* cubic Ra2ScWO6 (space group Fm-3m), Nb_W, site fraction 1/4: GGA-PBEsol ΔE_sub -2.26 eV
* tetragonal Ba3ZrTa2O9 (space group P4/mmm), Cl_O (site 2 of 4), site fraction 1/18: HSE06 hybrid DFT ΔE_sub 4.94 eV
* Hf5Te4 (space group I4/m), In substituting for Hf (13-fold site), 1 in 15: GGA-PBEsol ΔE_sub 1.85 eV
* hexagonal TiNiC (space group P-62m), B_C (next to 3 Ni and 6 Ti), site fraction 1/9: DFT-LDA (remark: doubtful: it includes the strain energy of another functional's geometry) ΔE_sub -0.27 eV
* NbMoCN (space group P-6m2), Sb substituting for Mo, 1 in 8: HSE06 hybrid DFT ΔE_sub 5.49 eV
* CuAl2-type Ta2Ni (space group I4/mcm), Ag substituting for Ni, 1 in 8: SevenNet-l3i5 (machine-learned potential) ΔE_sub 2.49 eV
* orthorhombic Y2TaPt4Ge3 (space group C222), In_Ge (5-fold site), site fraction 1/9: GGA-PBEsol ΔE_sub 1.13 eV
* trigonal TiNbSi (space group P31m), Mg_Ti, site fraction 1/9: r2SCAN+SOC (remark: doubtful: it includes the strain energy of another functional's geometry) ΔE_sub 0.91 eV
* C-type lutetium pyrosilicate, Ir_Lu, site fraction 1/6: r2SCAN meta-GGA ΔE_sub 9.81 eV
* hexagonal Ni2Ge (dinickel germanide) (space group P63/mmc), Pd_Ni (11-fold site), site fraction 1/24: DFT-LDA ΔE_sub 0.37 eV
* tetragonal MgPt2 (space group I41/amd), Pb_Mg, site fraction 1/8: r2SCAN+rVV10 (remark: doubtful) ΔE_sub 1.79 eV
* zircon-type LuVO4 (space group I41/amd), In substituting for V, 1 in 6: r2SCAN+D3(BJ)-ATM (remark: doubtful: it includes the strain energy of another functional's geometry) ΔE_sub 9.80 eV
* monoclinic BaAu8Zn4 (space group C2/m), Ag_Au (14-fold site), site fraction 1/16: PET-MAD-S 1.6 (machine-learned potential) (remark: doubtful) ΔE_sub 0.12 eV
* HfSnPtS6 (space group P3m1), Ti substituting for Sn, 1 in 4: DFT-LDA (remark: doubtful: it includes the strain energy of another functional's geometry) ΔE_sub -2.13 eV
* triclinic In7As2Sb5 (space group P1), Sn_In (site 1 of 7), site fraction 1/14: HSE06 hybrid DFT (remark: doubtful) ΔE_sub 0.93 eV
* tetragonal NbNi2Si2 (space group I4/mmm), Co_Ni, site fraction 1/10: GGA-PBEsol ΔE_sub 0.19 eV
* Sc3GeTe2 (space group C2/c), Ni substituting for Ge, 1 in 6: r2SCAN+rVV10 (remark: doubtful) ΔE_sub 2.22 eV
* L10 NiPt, Zn_Pt, site fraction 1/16: r2SCAN meta-GGA (remark: doubtful) ΔE_sub -0.44 eV
* normal spinel nickel aluminate, Ge_Al, site fraction 1/16: r2SCAN+rVV10 (remark: doubtful: it includes the strain energy of another functional's geometry) ΔE_sub 1.34 eV
* Ta2Si (space group I4/mcm), Ti substituting for Ta, 1 in 16: HSE06 hybrid DFT ΔE_sub -0.24 eV
* trigonal Hf3Sn2S7Se3 (space group P3m1), P_Se (site 3 of 3), site fraction 1/9: SevenNet-l3i5 (machine-learned potential) (remark: doubtful: it includes the strain energy of another functional's geometry) ΔE_sub 1.25 eV
* tetragonal Hf2TaRu (space group P4/mmm), Sc_Hf, site fraction 1/16: GGA-PBEsol ΔE_sub 0.33 eV
* Hf2Zr5TaN8 (space group P1), C substituting for N (site 8 of 8), 1 in 16: HSE06 hybrid DFT ΔE_sub 1.83 eV
* tetragonal Y4ScSe4 (space group I4/m), Zr_Y, site fraction 1/16: r2SCAN meta-GGA ΔE_sub 1.38 eV